Simulation summary

Ba$_3$Tm$_2$O$_5$F$_2$ (space group I4/mmm, No. 139) by r²SCAN → VB1–VB2 splitting 0.00 eV
K$_2$ZnGeTe$_4$ (space group I$\bar{4}$2m, No. 121) by r2SCAN+rVV10 → VB1–VB2 splitting 0.00 eV
ZnGa$_4$As$_4$S (space group R3m, No. 160) by r²SCAN → VB1–VB2 splitting 0.00 eV
PbSe2O5 (space group P21/c) by r²SCAN → VB1–VB2 splitting 0.00 eV
ordered FrGa$_{0.5}$Al$_{0.5}$Se$_2$ (space group C2, No. 5) by r2SCAN+rVV10 → VB1–VB2 splitting 0.24 eV
BaSr2As2 (space group P-3m1) by r2SCAN+rVV10 → VB1–VB2 splitting 0.06 eV
ordered In$_{0.75}$Al$_{0.25}$Sb (space group P$\bar{4}$3m, No. 215) by r2SCAN+rVV10 → VB1–VB2 splitting 0.00 eV
B$_3$N$_3$H$_6$Cl$_6$ (space group Pnma, No. 62) by r2SCAN+rVV10 → VB1–VB2 splitting 0.00 eV
K2TiI2Br4 (space group C2/m) by r2SCAN+rVV10 → VB1–VB2 splitting 0.01 eV
ZrSnO$_4$ (space group C2/c, No. 15) by r²SCAN → VB1–VB2 splitting 0.07 eV
ordered Rb$_{0.25}$K$_{0.25}$Na$_{0.5}$I (space group P2/m, No. 10) by r2SCAN+rVV10 → VB1–VB2 splitting 0.00 eV
BaAg$_2$GeSe$_2$S$_2$ (space group C2, No. 5) by r2SCAN+rVV10 → VB1–VB2 splitting 1.57 eV
Rb$_2$InHCl$_6$ (space group Cm, No. 8) by r2SCAN+rVV10 → VB1–VB2 splitting 0.00 eV
Ag$_3$OF (space group P2$_1$/c, No. 14) by r²SCAN → VB1–VB2 splitting 0.00 eV
Na$_4$SmTm$_3$Te$_8$ (space group R$\bar{3}$m, No. 166) by r2SCAN+rVV10 → VB1–VB2 splitting 0.00 eV
C$_{12}$H$_{11}$Cl$_2$N$_5$O$_2$ (space group P$\bar{1}$, No. 2) by r2SCAN+rVV10 → VB1–VB2 splitting 0.29 eV
C$_{17}$H$_{13}$F$_4$NOS (space group P$\bar{1}$, No. 2) by r2SCAN+rVV10 → VB1–VB2 splitting 0.06 eV
CaAgScSe$_3$ (space group P2$_1$/m, No. 11) by r²SCAN → VB1–VB2 splitting 0.37 eV
ScZn3P3 (space group P63/mmc) by r²SCAN → VB1–VB2 splitting 0.00 eV
Ba$_3$TeS$_2$ (space group P$\bar{3}$m1, No. 164) by r2SCAN+rVV10 → VB1–VB2 splitting 0.00 eV
CsAg$_2$YCl$_6$ (space group R3, No. 146) by r2SCAN+rVV10 → VB1–VB2 splitting 0.00 eV
NH$_4$CsCl$_2$ (space group I4$_1$/amd, No. 141) by r²SCAN → VB1–VB2 splitting 0.00 eV
SrY$_2$S$_4$ (space group Fd$\bar{3}$m, No. 227) by r2SCAN+rVV10 → VB1–VB2 splitting 0.00 eV
C$_{12}$H$_{18}$BrNO$_3$ (space group P2$_1$, No. 4) by r2SCAN+rVV10 → VB1–VB2 splitting 0.01 eV